Q: What does HSE06 ΔSCF on r2SCAN+rVV10 geometries give for a surface Zn atom (bonded to 3 O, and to F of the adsorbate; 1.4 Å below the adsorbate-free surface's top heavy atom; one of 2 alike) beside reacted NF3 (split into NO (with O from the slab, on O) and 3 × F (on Zn)) on (0001)-oriented wurtzite-phase ZnO, surface-hydroxylated to 5.6 bridging OH groups/nm² (0.92 nm⁻² coverage) (remark: its lab check passed, but had no case like this; the slab has an unscreened polarization field; the slab's own field lowers the top's lines by roughly 0.2 eV against the substrate's; its calibration, in a metal, may not carry over; other products may be lower)?
A: The BE(Zn 2p3/2) relative to E_vac of the surface prior to adsorption (single-line experimental calibration) is 1024.48 eV.